With OFR2, we obtain for Hg1 Mg2 S4 Zn1 [R3m] a formation energy per atom of -1.01 eV per atom.
Calculations on Sc1 Se1 [P63/mmc] with PBEsol yield a formation energy per atom of -1.68 eV per atom.
With LDA, we obtain for P1 S1 Y1 Zn1 [R-3m] (remark: doubtful: it includes the strain energy of another functional's geometry) a formation energy per atom of -1.22 eV per atom.
With AM05, we obtain for Co2 In3 Ni1 [P4/mmm] a formation energy per atom of 0.06 eV per atom.
Calculations on B1 C1 Co2 In2 Ni4 [I4/mmm] with SevenNet-l3i5 (machine-learned potential) yield a formation energy per atom of -0.13 eV per atom.
Calculations on Ba1 O3 Ta1 [P4/mmm] with N12 yield a formation energy per atom of -2.84 eV per atom.
With HSE06, we obtain for Au1 Ga3 Sc3 Si2 [P-62m] (remark: doubtful: it includes the strain energy of another functional's geometry) a formation energy per atom of -0.65 eV per atom.
Calculations on Au1 Ba2 Mg1 [P3m1] with HSE06 (remark: doubtful: it includes the strain energy of another functional's geometry) yield a formation energy per atom of -0.33 eV per atom.
With LAK, we obtain for Al1 Cu1 Mg1 Ni1 [F-43m] a formation energy per atom of -0.27 eV per atom.
With LDA, we obtain for Ag2 As1 [P4/nmm] (remark: doubtful: it includes the strain energy of another functional's geometry) a formation energy per atom of 0.16 eV per atom.
With PBEsol, we obtain for half-Heusler GdPdSb a formation energy per atom of -1.13 eV per atom.
With LDA, we obtain for Ag2 P1 S4 [I-42m] (remark: doubtful: it includes the strain energy of another functional's geometry) a formation energy per atom of -0.18 eV per atom.